Task: estimate the rev-vdW-DF2//r2SCAN+rVV10 result for the reaction MoCl5 → MoCl4* + Cl* at a full inhibitor layer of butanethiol (bound by BuSH → C4H9S* + ½ H2; 5.9 per nm²) on clean (110) facet of Mo (simulation cell cross-section 1.54 nm²) (remark: not checked against measurements; its electronic state is in doubt; the inhibitors move aside, over an unknown barrier).
Answer: ΔE, separated reactants → adsorbed products -1.17 eV

Task: estimate the optB88-vdW//rev-vdW-DF2 result for the elementary step cyclo[CCHCHCHCH]* → cyclo[CCCHCHCH]* + H* on the Ru(101̄1) surface (remark: not checked against measurements).
Answer: reaction energy E_rxn, non-interacting separate adsorbates -0.07 eV

Task: estimate the optB88-vdW//r2SCAN+rVV10 result for the reaction O-H* + EtI → O-C2H5* + HI (EtI = iodoethane) on methylated a-SiO₂ representing SiOCH, with surface densities of 2.8 nm⁻² for Si-CH₃ and 1.4 nm⁻² for OH (simulation cell cross-section 1.45 nm²) (remark: not checked against measurements; one patch of a glass that a learned potential made; the slab may have a lower form).
Answer: ΔE, separated reactants → adsorbed products -0.19 eV, reaction energy from the separated reactants to the separated products 0.14 eV and gaseous product desorption energy 0.34 eV